r2SCAN+rVV10 gives Fr$_{5}$CuO$_{2}$Po (No. 123) (remark: doubtful: the gap is so narrow that the bands may be inverted) a hole effective mass (harmonic mean over directions) of 2.133 m_0.